DFT results

Calculations on niobium atoms randomly occupying rhodium lattice sites in Rh in Fm-3m, #225 (12.0 defects per 100 lattice sites) with r2SCAN on PBEsol geometries yield an approximate relative contribution of rhodium to the PDOS at E_F of 94 % and an approximate relative contribution of niobium to the PDOS at E_F of 6 %.
Calculations on titanium atoms randomly occupying nickel lattice sites in NiSi in Pnma, #62 (Ni-site fraction 24%, overall site fraction 12.0/100) with r2SCAN on PBEsol geometries (remark: the lattice partly rebuilt itself on relaxing; a cell changed shape, which a film might not allow) yield an approximate relative contribution of nickel to the PDOS at E_F of 52 %, an approximate relative contribution of silicon to the PDOS at E_F of 14 % and an approximate relative contribution of titanium to the PDOS at E_F of 34 %.